r2SCAN+D3(BJ) predicts that a P(Cd) center in stannite Cu2CdSnTe4 (1 of 4 replaced) has an energy of substitution of 2.82 eV.